First-principles data

formula; space group; case; expt.; functional; remark; result
Ta3NbSi4C8; I-4m2, tetragonal; -; -; DFT-PBEsol; -; theoretical electronic band gap 0.00 eV
Lu2GaAlO6; R3, rhombohedral; cell parameters taken from In2GaAlO6; -; DFT-PBE; -; "⟨dNN⟩ 1.974 angstrom; ⟨d⟩ from the Lu site to its 6 NNs 2.251 angstrom"
GaAlN2; Cm, monoclinic; uniaxial [010] strain of -0.5%; -; DFT-PBEsol; -; me* 0.25 mₑ
beta-AlCo; -; -; -; SCAN; -; "near-Fermi-level density of states (DOS, window half-width ≈ 0.2 eV) 0.354 states/eV per atom; average vF 3.216 10⁵ m/s"
PbSnTe2; R-3m; -; -; DFT-PBE; -; V/N 34.2 A^3/atom
La3ScO6; P3m1, trigonal; -; -; DFT (LDA); -; "theoretical density 6.452 g/cc; ⟨dNN⟩ 2.278 angstrom; length of lattice vector a 3.787 angstrom; lattice parameter c 11.55 angstrom; ⟨d⟩ from the Sc site to its 4 NNs 2.150 angstrom"
CoZnSiO4; Imma, orthorhombic; +2% biaxial strain parallel to (100); -; PET-OMat-S (machine-learned potential); -; V/N 10.4 A^3/atom
PbSrTi2O6; P4/mmm, tetragonal; -; -; DFT-r2SCAN; doubtful; me* 0.66 mₑ
hcp Sc; P63/mmc; at 6 GPa; -; DFT-r2SCAN; -; lowest q = 0 optical phonon frequency ν_opt (minus sign if imaginary) 132.4 cm^-1
Hg2SSe; R-3m, rhombohedral; -; -; DFT-r2SCAN; -; "near-Fermi-level density of states (DOS, window half-width ≈ 0.2 eV) 0.466 states/eV per atom; average vF 5.030 10⁵ m/s"
B2NP; R3m, rhombohedral; +2% biaxial strain parallel to (0001); -; DFT-PBE; -; "length of lattice vector a 2.973 angstrom; lattice parameter c 14.40 angstrom; theoretical density 3.010 g/cc; ⟨dNN⟩ 1.708 angstrom; shortest P–neighbor distance in the first coordination shell 1.877 angstrom; longest P–neighbour distance in the first coordination sphere 1.958 angstrom"
RbNaPb2Cl6; P4/mmm; at 1.5 GPa; -; HSE06+D3(BJ); -; theoretical minimum vertical band gap 2.081 eV
T′-phase Pr2CuO4; -; -0.5% biaxial strain parallel to (001); unstrained Pr2CuO4 (tetragonal, I4/mmm): a = 3.95, c = 12.17 Å; DFT-PBE; -; "length of lattice vector a 3.950 angstrom; lattice parameter c 11.96 angstrom; theoretical density 7.284 g/cc; ⟨dNN⟩ 2.182 angstrom; shortest Cu–neighbor distance in the first coordination shell 1.975 angstrom; longest Cu–neighbour distance in the first coordination sphere 1.975 angstrom"
IrNiSi2; Pmn21, orthorhombic; -; -; LAK; doubtful: it includes the strain energy of another functional's geometry; formation enthalpy -0.55 eV/atom
Zn2HfGeO6; R3, rhombohedral; -; -; WC; doubtful; hole conductivity effective mass (directional harmonic mean) 3.484 mₑ
Cd2SSe; Pmn21, orthorhombic; -; -; DFT-PBEsol; -; energy relative to the Pmc21 ordering 1.586 meV/atom